According to r²SCAN+rVV10, wurtzite CaO with 8 Zn for Ca in 16 formula units (one quasi-random cell, stress-free) (remark: not checked against measurements; the wurtzite cell's phonons weren't tested) has a polymorph energy relative to rock salt of 73.1 meV per formula unit.